Within r2SCAN, Sr3Ta4O12F2 [R-3m] is found to have a bulk modulus of 145 GPa.
NbMo3B4 [Amm2] was studied in r2SCAN, where its formation energy equals -0.6 eV per atom.
Y3IrO6 [R-3] was studied in HSE06, where its formation energy equals -2.9 eV per atom.
V_O (q = 0) in ZnNiAl4O8 [R3m] (O-rich) was studied in r2SCAN, where its formation energy equals 5.3 eV.
Within r2SCAN, LaFeGe [P-1] is found to have a bulk modulus of 65 GPa.
Within r2SCAN, ZnRuO4 [I-4] is found to have a largest atomic moment of 0.79 μB, a magnetisation of 0.00 T and a lead of parallel spins over the best other order of -16 meV per magnetic atom.
Pb8CrZr7O24 [Pm-3m] was studied in r2SCANh, where its volume equals 14 Å³ per atom.
Within r2SCAN, Ni3RhGa4 [R3] is found to have a density of 9.07 g/cm³, an energy above competing phases of 37 meV/atom, a cohesive energy of 4.29 eV/atom and a states at Fermi level of 0.57 per eV per atom.
Zr2Cd3In3 [Pmmm] was studied in r2SCAN, where its formation energy equals -0.3 eV per atom.
Within DD-RSH-CAM, as a correction to r2SCAN, the (110) surface of ZrSi2O6 [C2/c] (remark: about 1.4 eV more on a face of like energy) is found to have an ionisation energy by DD-RSH-CAM of 9.65 eV and an electron affinity by DD-RSH-CAM of 0.47 eV.
Within r2SCAN, CaPd6As [Fm-3m] is found to have a calculated band gap of 0.0 eV.
Within r2SCAN, Sc3TlB (110) [Pm-3m] is found to have a surface energy of 1.5 J/m².
Ag4In3Sb(SeO4)8 (42-1) [C2/m] was studied in r2SCAN, where its surface energy equals 0.4 J/m².
Within G0W0@r2SCAN (with r2SCAN's spin-orbit coupling added), Cs2SeS [P21/c] is found to have a calculated least direct gap by G0W0 with spin-orbit coupling of 3.87 eV and a calculated excess of the least direct gap over the band gap by G0W0 with spin-orbit coupling of 0.15 eV.
The (100) surface of Ba3Nb4O12 [Im-3m] was studied in r2SCAN, where its adsorption energy of whole CH4 in r2SCAN equals -0.20 eV.
ZrNiGe2 (001) [P4/nmm] (no spin) was studied in PBEsol, where its surface energy equals 1.5 J/m².
Within r2SCAN+rVV10, KCaNb2O6 [Cmmm] is found to have a density of 4.77 g/cm³, an energy above competing phases of 16 meV/atom, a cohesive energy of 6.36 eV/atom and a states at Fermi level of 0.18 per eV per atom.
Sr3In2UO9 (10-1) [P21/c] was studied in r2SCAN, where its ionization energy equals 4.2 eV.
Within r2SCAN, the (010) surface of Y2AlS [Cmcm] is found to have a work function of 2.9 eV.
NiZnSb [F-43m] was studied in r2SCAN, where its volume equals 17 Å³ per atom.
BaLaH5 [I41md] was studied in r2SCAN, where its magnetic moment equals 0.0 μB per atom.
CaBeSi2N4 [I-4] was studied in r2SCAN, where its calculated band gap equals 3.6 eV.
Within r2SCAN+rVV10, TlIn2I3 [P21/m] is found to have a bulk modulus of 19 GPa.
The (100) surface of FeCoGe4 [Cmmm] was studied in r2SCAN, where its surface energy equals 1.2 J/m².